HSE06 hybrid DFT run on Sr3PbSe4 [I-43m] finished: theoretical band gap Eg = 3.14 eV
r2SCAN+rVV10 run on Th3Sc3Zr4Pt7Au3Pb7Sn3 [P3m1] finished: mean atomic volume = 22.5 Å³ per atom
HSE06 hybrid DFT run on AgAlSiS4 [I-4] finished: enthalpy of formation = -0.82 eV per atom
r2SCAN+rVV10 run on K2BaB3CN2 [C2] finished: mean atomic volume = 25.2 Å³ per atom